Computed values

Within PBE, SnZnPF [P4/mmm] is found to have a density of states within about 0.2 eV of the Fermi level of 0.378 states/eV per atom, a shear modulus (Hill average) of 18.80 GPa, a Young's modulus (Hill average) of 49.75 GPa, an elastic constant C11 of 49.70 GPa, an elastic constant C12 of 28.53 GPa and an elastic constant C13 of 38.35 GPa. Within PBEsol, a freestanding sheet of SnZrS2Te2 (+0.75% biaxial strain in its plane) is found to have a density of states within about 0.2 eV of the Fermi level of 0.291 states/eV per atom. Within r²SCAN, CsScBr2Cl [P4/mmm] (+1.5% biaxial strain in the (110) plane) is found to have a density of states within about 0.2 eV of the Fermi level of 0.546 states/eV per atom. Within LDA, Na6CS [Pmmm] is found to have a density of states within about 0.2 eV of the Fermi level of 0.306 states/eV per atom. NbReGe2Si2 [Cm] (-1% biaxial strain in the (001) plane) was studied in PBEsol, where its density of states within about 0.2 eV of the Fermi level equals 0.236 states/eV per atom, its energy relative to the unstrained cell equals 4.005 meV/atom and its mean in-plane stress, positive in tension equals -4.380 GPa. L12 TiZn3 [Pm-3m] (+2% uniaxial strain along [110]) was studied in WC, where its density of states within about 0.2 eV of the Fermi level equals 0.728 states/eV per atom and its mean Fermi velocity equals 3.605 10⁵ m/s. Within WC, hafnium titanium vanadium nitride (HfTiVN3) [P3m1] is found to have a density of states within about 0.2 eV of the Fermi level of 0.495 states/eV per atom. Ti3W3Zn4 [Amm2] was studied in LAK, where its density of states within about 0.2 eV of the Fermi level equals 0.775 states/eV per atom. SrTiPt2Ga2 intermetallic [Imm2] (at 2 GPa) was studied in PBEsol, where its density of states within about 0.2 eV of the Fermi level equals 0.663 states/eV per atom. A sheet of TiSSe (+3% uniaxial strain in its plane, at right angles to a shortest lattice vector) was studied in RPBE, where its density of states within about 0.2 eV of the Fermi level equals 0.157 states/eV per atom, its energy relative to the unstrained cell equals 5.070 meV/atom and its uniaxial stress, positive in tension equals 1.756 N/m. copper thallium selenide (Cu2TlSe2) [I4/mmm] was studied in PBE, where its density of states within about 0.2 eV of the Fermi level equals 0.456 states/eV per atom. Within PW91, MoSi2-type TaNi2 (+2.25% biaxial strain in the (100) plane) is found to have a density of states within about 0.2 eV of the Fermi level of 0.491 states/eV per atom and a mean Fermi velocity of 3.833 10⁵ m/s.